Q: What does GW (G₀W₀@PBE) give for anatase TiO2 (I41/amd)?
A: The calculated band gap Eg is 3.58 eV.
In experiments on TiO2 (I41/amd), the band gap is 3.2 eV (anatase, bulk value).

Q: What does HSE06@PBE give for ZnSnO2 (P4mm, #99)?
A: The calculated minimum direct band gap is 2.488 eV.

Task: estimate the SCAN result for ordered PdGe0.25Si0.75 (Pm, #6).
Answer: DOS within ~0.2 eV of EF 0.222 states/eV per atom

Task: estimate the PET-OMAD-S (machine-learned potential) result for Ti2HfCN2 (P3m1, #156).
Answer: c44 191.0 GPa, Poisson's ratio (Voigt–Reuss–Hill average) 0.226, longitudinal sound velocity vl (polycrystalline) 7.466 km/s, vt (polycrystal) 4.442 km/s and θD from the mean sound velocity 674.1 K

Task: estimate the rVV10+U result for Hf3ZrO8 (I-42m) (remark: doubtful).
Answer: mh* (harmonic average over directions) 1.292 m_e

Task: estimate the PBE result for GaYN2 (R-3m, #166).
Answer: ΔHf -0.77 eV atom⁻¹

Q: What does LDA give for SiPt (I-4m2, #119)?
A: The DOS within ~0.2 eV of EF is 0.463 states/eV per atom and the average electron speed at the Fermi level is 7.497 10⁵ m/s.

Q: What does PBEsol give for SnGe7 (Cm) (+2% biaxial strain in the (001) plane)?
A: The DOS within ~0.2 eV of EF is 0.047 states/eV per atom, the strain energy is 6.815 meV atom⁻¹ and the average in-plane stress (tensile positive) is 2.317 GPa.